DFT results

Compound & Space group & System & Theory & Remark & Result \\
\hline
InGaZnO$_{4}$ (amorphous, low density, 4.75 g/cm³) & - & Ga atom (neighbours O at 1.82, 1.87, 2.04 and 2.12 Å; H at 1.69 Å; nearest metal Zn at 2.72 Å; 1.67 Å from the defect) at an O vacancy holding one H (charge +1; as H on metal; the missing O was bonded to 2 In and 1 Ga; nearest metals Ga at 1.7 Å, In at 2.2 Å, In at 2.3 Å, Ga at 3.0 Å and Zn at 3.1 Å) & LAK on r2SCAN geometries & such values missed their lab check; a learned potential made the glass & C_Q (e²qQ/h) of ⁷¹Ga 16.7 MHz; η$_{Q}$ 0.46 \\
ZnO (space group P63mc) doped with 2.6×10²¹ cm⁻³ Ti (6.25% of the Zn sublattice) & - & periodic array of neutral dopants, undoped r2SCAN lattice, site symmetry m, no SOC & HSE06 on r2SCAN geometries & this method missed its lab check; another form is close in energy, and other methods may prefer it & calculated Δ(E$_{C}$ − E$_{V}$) on doping for the host-like band edges -0.187 eV \\
gallium zinc oxide (amorphous, 5 Ga per 1 Zn) & - & O atom (of a hydroxyl; neighbours Ga at 1.96 Å (which has 5 O), Ga at 1.97 Å (5 O); H at 0.974 Å; 0.97 Å from the defect) at interstitial H (charge -1; as a hydroxyl; nearest metals Ga at 2.4 Å, Ga at 2.5 Å, Ga at 2.5 Å, Ga at 2.7 Å and Ga at 2.9 Å) & LAK on r2SCAN geometries & such values missed their lab check; a learned potential made the glass; metals trap two of the electrons; includes a lasting rearrangement of the glass & ¹⁷O QCC (C_Q) -6.64 MHz; η$_{Q}$ 0.76 \\
rock-salt SrO with 2 Be for Sr in 16 formula units & - & one quasi-random cell, stress-free, space group P-1 & LDA & not checked against measurements & calculated band gap 3.5 eV \\
the reaction AlCpCl2* → AlCpCl* + Cl* on Al/Cu-terminated θ-CuAl2(101) & - & - & rev-vdW-DF2 & this method missed its lab check & energy barrier for the surface reaction from the adsorbed initial state 0.09 eV; E$_{TS}$ relative to the gas-phase reactant -1.58 eV \\
adsorption of BCl$_{3}$ on GaAs(100)-(2×2) with As–As dimers, each bonded to one H & - & undissociated, 0.78 molecules/nm² & r2SCAN+rVV10 & - & Bader net charge on the adsorbed molecule or its fragments -0.43 e; VL shift upon adsorption 0.84 eV \\
α-cristobalite SiO2(101) with 4.9 single silanols per nm² & - & reaction La-O-H* + ZrCl4 → La-O-ZrCl3* + HCl (next cycle's ligand exchange; following O-H* + LaCp3 → O-La(C5H5)2* + CpH and then O-La(C5H5)2* + H2O → O-La(C5H5)(OH)* + CpH and then O-La(C5H5)(OH)* + H2O → O-La(OH)2* + CpH; the grafted La is bonded to two O and two OH of the surface), 1.63 nm² cell & r2SCAN+rVV10 & not checked against measurements; the starting surface has a lower form & E(pre-reaction complex) − E(surface) − E(gas-phase reactant) -2.26 eV; ΔE from infinitely separated reactants to infinitely separated products -0.79 eV; final-state energy with the by-product desorbed, referenced to the isolated reactants (best site found) -1.13 eV; reaction energy ΔE$_{r}$ before product desorption, referenced to the separated reactants -1.13 eV; energy of desorption of the volatile reaction product 0.34 eV \\
monoclinic hafnium oxide & P2$_{1}$/c & indium substitutional on hafnium adjacent to a carbon substitutional on oxygen, charge 0, spin 1/2, on the O site with 3 Hf at a mean 2.08 Å, about C1 symmetry, nucleus: Hf with 7 O at 2.04 to 2.26 Å, 3.02 Å from the atom with the most spin & HSE & the isotropic part lacks core polarization & ¹⁷⁷Hf principal hyperfine coupling constant (smallest in magnitude) 26.8 MHz; principal component of A(¹⁷⁷Hf) with the second-largest magnitude 27.2 MHz; ¹⁷⁷Hf HFC principal value A$_{ii}$ (greatest in magnitude) 32.8 MHz \\
amorphous In-Ga-Zn oxide (In:Ga:Zn = 2:1:3) & - & O atom (bonded to 1 In and 3 Zn at 1.93 to 2.17 Å), defect-free, quenched sample 4 & HSE06 on r2SCAN geometries & such values missed their lab check; a learned potential made the glass & ¹⁷O QCC (C_Q) -1.28 MHz \\
otherwise Cl-covered Ge(001)-2×1 & - & reaction GeCl4(g) → GeCl3* + Cl* (dissociative adsorption) at the two atoms of one dimer (bare Ge and bare Ge), 2.56 nm² cell & RPBE//r2SCAN+rVV10 & not checked against measurements & adsorption energy before reaction, E(adsorbed) − E(separated) 0.28 eV; reaction energy relative to the separated reactants -0.31 eV \\
ZnO & P63mc & wurtzite structure, under a constant hydrostatic pressure of 4 GPa, in tension along [0001], other stresses relaxed, stress and strain counted from the hydrostatic state & r²SCAN & on a coarse k-mesh that may miss the band edges & band gap at the r2SCAN maximum stress 0.27 eV \\
H–Si(100)(2×1) with one Si–H bond per dimer atom & - & surface Si atom (bonded to 3 Si, and to Mn of the adsorbate; 0.1 Å above the adsorbate-free surface's top heavy atom) beside the adsorbed product of the step Si-H* + Mn(EtCp)2 → Si-Mn(EtCp)* + EtCpH, surface coverage 0.85 nm⁻² & r2SCAN ΔSCF on r2SCAN+rVV10 geometries & its lab check passed, but had no case like this; the product may have lower forms & binding energy E$_{b}$ of the silicon 2p3/2 level with respect to the vacuum level of the surface without adsorbates (calibrated to one measured line) 103.56 eV; ΔBE(Si 2p3/2) vs. the substrate peak -0.29 eV; initial-state term of ΔE$_{B}$(Si 2p3/2) relative to the substrate line -0.36 eV; relaxation contribution to the Si 2p3/2 chemical shift with respect to the substrate peak 0.07 eV \\
SiH$_{3}$SiHSiH$_{3}$ adsorbed on Si-terminated PtSi(011) (b < a < c) precovered with 15.8 Si nm⁻² & - & in-plane cell area 1.58 nm² & RPBE//rev-vdW-DF2 & the same calculation in rev-vdW-DF2 missed its lab check on clean surfaces; the surface itself rearranges; the layer rearranges into a lower form than its reference; the search may have missed a lower arrangement of the layer & formation energy ΔE$_{f}$ with respect to gaseous SiH$_{4}$ and H$_{2}$ -0.23 eV; coverage-induced change in adsorption energy from the clean surface (positive if weaker) 0.13 eV \\
O vacancy near the interface of monoclinic ZrO$_{2}$(001) on amorphous SiO$_{2}$ & - & 0.5 Å from interface 2 on the monoclinic ZrO$_{2}$ side, 1 Si + 2 Zr neighbours & HSE & one site in one model; a metastable level; this method missed its lab check & thermodynamic transition level ε(+1/0) referenced to the valence band maximum of monoclinic ZrO$_{2}$ 3.41 eV; depth of the (+1/0) transition level below the m-ZrO$_{2}$ conduction-band edge 1.80 eV; ε(+1/0) − E$_{VBM}$, a-SiO$_{2}$ 4.03 eV; trap depth below the conduction band of amorphous SiO$_{2}$, +1/0 transition 3.44 eV \\
sinoite (disilicon dinitride oxide) & - & chromium substitutional on silicon, charge -1, spin 3/2, about C1 symmetry, nucleus: Si with 1 O at 1.62 Å and 3 N at 1.66 to 1.74 Å, 3.02 Å from the atom with the most spin & HSE & the isotropic part lacks core polarization & isotropic hyperfine interaction with the ²⁹Si nucleus -6.63 MHz; anisotropic ²⁹Si hyperfine constant b (A∥ = a + 2b) -0.61 MHz \\
beta-Ga2O3 & C2/m & Li on Ga's site next to interstitial H, charge 0, spin 1/2, on the Ga site with 4 O at a mean 1.84 Å, about C1 symmetry, nucleus: Ga with 4 O at 1.82 to 1.86 Å, 3.3 Å from the atom with the most spin & r2SCAN on HSE06 geometries & - & ⁶⁹Ga quadrupolar coupling constant C$_{Q}$ 16.9 MHz; N↑ − N↓ in the atom's Voronoi cell -0.002 electrons \\
the reactant complex of the gas-phase protolysis Co(acac)2 + (CH3)3CNH2 → Co((CH3)3CNH)(acac) + Hacac & - & quartet; Hacac: acetylacetone (enol), acac: acetylacetonate & PW6B95-D3(BJ)//ωB97X-D3(BJ) & not checked against measurements & enthalpy at 298 K with respect to the infinitely separated reactants -55.4 kJ mol⁻¹ \\
hydrogen interstitial defect in a-In-Ti-O, In/Ti = 5/1 & - & 155-atom supercell, sample 5, E$_{F}$ at the CBM, referenced to ½H$_{2}$ & HSE & a learned potential made the glass; the activation energy is too high, to judge by measurements on In-Ga-Zn oxides & E$_{f}$ + E$_{m}$ (lowest formation energy, long-range migration barrier), q = +1 0.26 eV \\
monoclinic ZrO2 & P21/c & Y on Zr's site next to interstitial H, charge +1, spin 1/2, about C1 symmetry, nucleus: Zr with 7 O at 2.08 to 2.19 Å, 2.08 Å from the atom with the most spin & HSE & a lower, rearranged state exists & quadrupolar coupling constant of ⁹¹Zr -32.7 MHz; quadrupolar asymmetry parameter η$_{Q}$ 0.56; N↑ − N↓ in the atom's Voronoi cell -0.022 electrons; s contribution to the site's PAW-sphere spin magnetisation -0.003 electrons; PAW-sphere p spin population of the atom -0.001 electrons; d-orbital spin population in the atom's PAW sphere -0.016 electrons \\
Ta (tantalum) & P4$_{2}$/mnm & interstitial sulfur atom, S absorbed from S$_{2}$ gas into its preferred site, coordinated to 7 Ta & RPBE on rescaled r2SCAN geometries & not checked against measurements & dissolution energy neglecting zero-point vibrations -0.75 eV; ZPE-corrected solution energy (ZPE from r2SCAN) -0.70 eV \\
interfacial Ta in the Cu(111)/SiO$_{2}$(0001) coincidence interface (crystalline SiO$_{2}$, α-quartz structure, O-terminated) & - & one solute atom per 0.66 nm², with SiO$_{2}$ strained 2.8% and 2.8% to fit a 4:1 surface-cell match at 0° rotation & r²SCAN & not checked against measurements; an idealized interface, with no sites tried inside the SiO2; may depend strongly on the coverage & minimum segregation energy over all sites, relative to a substitutional site in bulk Cu (negative if bound) -2.93 eV \\
sphalerite (zinc sulfide) & - & interstitial tantalum atom & DD-RSH-CAM & a lower state may be missing; spin-orbit coupling matters here, and is left out; less sure for a partly filled d or f shell; a charge may not be stable; an unsure finite-size correction; this method missed its lab check & trap level E$_{t}$ − E$_{v}$ (3+/5+) 0.26 eV; trap depth E$_{c}$ − E$_{t}$ (3+/5+) 3.83 eV \\
ZrB$_{2}$ (zirconium diboride) & P6/mmm & vacancy-assisted rhodium migration, replacing zirconium, with a zirconium-site vacancy as its partner & PBEsol on r2SCAN geometries & not checked against measurements; may not be converged with the cell's size & binding energy of the solute–vacancy pair (positive values mean binding) 0.49 eV \\
hexagonal La2O3 & P-3m1 & Ti on La's site, net spin 1 μB at charge 0 and 0 μB at charge -1, in a metastable form at charge -1 & HSE & a lower electronic state was found; from an extrapolated curve; such values missed their lab check & Franck–Condon relaxation energy in charge state -1 after a vertical transition from charge state 0 0.87 eV; Huang–Rhys factor in charge state -1, starting from the geometry of charge state 0 26 \\